Calculated properties

With PBE, we obtain for orthorhombic Ho3Hg (#62) a formation energy of -0.22 eV per atom.